- hexagonal BaCuP (barium copper phosphide) (space group P6₃/mmc): r²SCAN+rVV10 modulus of rigidity 42 GPa, E 104 GPa
- TaFeP (space group Pnma): r2SCAN modulus of rigidity 158.4 GPa, E 401 GPa
- ArTl2F6 (space group Fm-3m): r2SCAN modulus of rigidity 30 GPa, E 80 GPa
- cubic MnRhPtZn intermetallic (space group F4̄3m): r2SCAN modulus of rigidity 68.9 GPa, E 184 GPa
- orthorhombic NiRu₃Os₂Ir₂ intermetallic (space group Cmmm): PBE modulus of rigidity 195 GPa, E 487 GPa
- trigonal ZrAl₄C₄ (zirconium aluminum carbide) (space group P3̄m1): r2SCAN modulus of rigidity 138 GPa, E 332 GPa
- orthorhombic Zr₃C₂N (space group Immm): r2SCAN modulus of rigidity 186 GPa, E 444 GPa
- hexagonal LiLu₂Os₃ intermetallic (space group P6₃/mmc), treated as non-magnetic: r2SCAN modulus of rigidity 45 GPa, E 123 GPa
- Ti4TaP5 (space group R-3m): r2SCAN modulus of rigidity 86 GPa, E 217 GPa
- hexagonal U₂Co₃Si (uranium cobalt silicide) (space group P6₃/mmc): r2SCAN modulus of rigidity 85 GPa, E 220 GPa
- orthorhombic ThSn₂ intermetallic (space group Cmcm): r2SCAN modulus of rigidity 43 GPa, E 108 GPa
- LaAlSi2 (space group P-3m1): r2SCAN modulus of rigidity 41 GPa, E 105 GPa